Simulation summary

Formula & Space group & Case & Theory & Remark & Surface energy [J/m2] \\
\hline
(001) ε-FeSi-type NiSi surface & - & film 4.5 angstroms in thickness & DFT-PBEsol & - & 1.2 \\
(100) tetragonal YC$_{2}$ surface & - & film 7.2 angstroms in thickness & DFT-r2SCAN & - & 1.4 \\
AlB2 & P6/mmm & (11-20) surface, 9.0 Å film & DFT (LDA) & doubtful: it includes the strain energy of another functional's geometry & 2.5 \\
15R-ZnS & R3m & (11-20) surface, 5.8 Å film & PET-OMAD-S+D3(BJ) (machine-learned potential) & - & 0.8 \\
(11$\bar{2}$0) PtSeTe surface & P3m1, no. 156 & film 3.9 angstroms in thickness & PET-OMat-S (machine-learned potential) & - & 0.5 \\
Sr2H3I & P-3m1 & (11-20) surface, 6.4 Å film & PET-OMat-S+D3(BJ) (machine-learned potential) & - & 0.6 \\
(110) B2 NiAl surface & - & film 18.2 angstroms in thickness & DFT-PBEsol & - & 1.8 \\
(11$\bar{2}$0) Sn$_{3}$CGe$_{2}$ surface & P3m1, no. 156 & film 4.1 angstroms in thickness & DFT-PBEsol & - & 0.5 \\
(010) InGaN$_{2}$ surface & Cm, no. 8 & film 8.4 angstroms in thickness & SCAN & doubtful: it includes the strain energy of another functional's geometry & 1.6 \\
(110) MgZnO$_{2}$ surface & P4/mmm, no. 123 & film 4.3 angstroms in thickness & vdW-DF-C09 & - & 1.2 \\
ThAl2 & P6/mmm & (11-20) surface, 6.6 Å film & r2SCAN+rVV10 & - & 1.7 \\
(11$\bar{2}$0) Cd$_{4}$S$_{3}$Te surface & R$\bar{3}$m, no. 166 & film 3.9 angstroms in thickness & DFT-PBEsol & - & 0.4 \\
Al3Sb2P & Cmc21 & (100) surface, 12.5 Å film & DFT-PBEsol & - & 0.6 \\
(001) FeNiSi$_{2}$ surface & P2$_{1}$, no. 4 & film 8.9 angstroms in thickness & PET-OMat-S (machine-learned potential) & - & 2.4 \\
(10$\bar{1}$1) Fe$_{4}$Co surface & R$\bar{3}$m, no. 166 & film 8.3 angstroms in thickness & DFT-PBEsol & doubtful & 3.7 \\
(100) TiIrO$_{4}$ surface & Cmmm, no. 65 & film 12.8 angstroms in thickness & SevenNet-0 (machine-learned potential) & - & 0.7 \\